Calculated properties

clean Ru(0001) surface, band of the in-plane vibration of H bonded to three Ru (2 modes per cell) at the reacting site after the step RuCp2 → C10H9Ru* + H* (RuCp2 dissociates at a C-H bond of a ring), A$_{cell}$ = 1.0 nm² by PBEsol (remark: not checked against measurements; the product may have lower forms) => infrared intensity (per cell, field normal to the surface) 0.7 km/mol
(101)-oriented alpha-cristobalite SiO$_{2}$ with 4.9 Q3 Si-OH surface sites per nm², band of the umbrella of CH3 bonded to C (2 modes per cell) at the reacting site after the step O-SiMe3* + AlMe2(OiPr) → O-AlMe(OiPr)* + SiMe4 (earlier: SiMe3(NMe2) binds at O-H and loses NMe2 as HNMe2), A$_{cell}$ = 1.6 nm² by r2SCAN+rVV10 (remark: not checked against measurements; the product may have lower forms) => infrared intensity (per cell, field normal to the surface) 15 km/mol
OH-terminated monoclinic HfO$_{2}$(001) (7.6 bridging OH nm⁻²), band of the O-H stretch of OH bonded to two Hf (one mode per cell) at the reacting site before the step O-H* + O-HfCl3* → (O)2HfCl2* + HCl (earlier: HfCl4 binds at O-H and loses Cl as HCl; one surface proton had also moved), A$_{cell}$ = 1.1 nm² by PBEsol (remark: not checked against measurements) => infrared intensity (per cell, field normal to the surface) 30 km/mol
clean Si(001)-2×1, band of the wag of AsH2 bonded to Si (one mode per cell) at the reacting site after the step AsH3(g) → AsH2* + H* (at the two atoms of one dimer (bare Si and bare Sn)), 2.4 nm² cell by PBEsol (remark: not checked against measurements; the product may have lower forms) => infrared intensity (per cell, field normal to the surface) 3.9 km/mol
clean W(110) surface, band of the bend of CH bonded to two C and three W (mixed with the skeletal bend at CH bonded to two C and three W; bend of CH bonded to two C and two W; the 3rd highest in wavenumber of 3 such; one mode per cell) at the reacting site after the step RuCp2 → Ru(C5H5)* + C5H5*, A$_{cell}$ = 1.1 nm² by rev-vdW-DF2 (remark: not checked against measurements; the product may have lower forms) => infrared intensity (per cell, field normal to the surface) 1.1 km/mol
β-Si3N4(0001) with 6.0 NH2 and 6.0 NH per nm², band of the N-H stretch of hydrogen-bonded NH bonded to two Si (one mode per cell) at the reacting site after the step N-HfCl(NH2)2* + NH3 → N-Hf(NH2)3* + HCl (earlier: HfCl4 binds at N-H and loses Cl as HCl, then NH3 replaces the grafted group's Cl with NH2, releasing HCl (twice)), 1.5 nm² cell by PBEsol (remark: not checked against measurements; the product may have lower forms) => infrared intensity (per cell, field normal to the surface) 120 km/mol
sphalerite-type ZnS(110) with a 2:1 mix of molecular and dissociated (SH + H) H$_{2}$S, totaling one molecule per surface Zn, band of the free S-H stretch of hydrogen-bonded SH2 bonded to Zn (mixed with the S-H stretch of SH bonded to Zn; one mode per cell), A$_{cell}$ = 1.2 nm² by PBEsol (remark: not checked against measurements) => infrared intensity (per cell, field normal to the surface) 0.0 km/mol
a-InGaZnO$_{4}$ terminated by OH at an areal density of 6.9 nm⁻², band of the symmetric C-H stretch of CH3 bonded to C (2 modes per cell) at the reacting site before the step O-AlMe(OiPr)* + H2O → O-Al(OH)(OiPr)* + CH4 (earlier: AlMe2(OiPr) monomer binds at O-H and loses Me as CH4), A$_{cell}$ = 1.2 nm² by PBEsol (remark: not checked against measurements; one small patch, and a learned potential made the glass) => infrared intensity (per cell, field normal to the surface) 3.6 km/mol
clean Mo(110) surface, band of the in-plane vibration of H bonded to three Mo (the lower in wavenumber of 2 such; one mode per cell) at the reacting site after the step aniline → NHPh* + H* (aniline dissociates at a bond to H), A$_{cell}$ = 1.1 nm² by rev-vdW-DF2 (remark: not checked against measurements; the product may have lower forms) => infrared intensity (per cell, field normal to the surface) 2.5 km/mol
clean 2×1-reconstructed Ge(001) surface, band of the symmetric Si-Cl stretch of Cl bonded to Si (one mode per cell) at the reacting site after the step SiH2Cl2(g) → SiHCl2* + H* (at the two atoms of one dimer (bare Ge and bare Ge)), A$_{cell}$ = 2.6 nm² by PBEsol (remark: not checked against measurements; the product may have lower forms) => infrared intensity (per cell, field normal to the surface) 38 km/mol
clean Cu(111) surface, band of the symmetric Cu-C stretch of C bonded to three Cu and O (mixed with the motion of the slab's own bonds; skeletal bend at Cu bonded to C and 9 Cu; one mode per cell) at the reacting site after the step Mo(CO)6 → Mo(CO)5* + CO*, A$_{cell}$ = 0.9 nm² by rev-vdW-DF2 (remark: not checked against measurements; the product may have lower forms) => infrared intensity (per cell, field normal to the surface) 0.1 km/mol